DFT results

Within optB88-vdW, a (101) film of Mg$_{2}$PdSn$_{2}$ (about 9 Å thick (on the ordered crystal's own axes), with Cd for the outermost Mg) is found to have a density of states within about 0.2 eV of the Fermi energy of 0.247 states/eV per atom.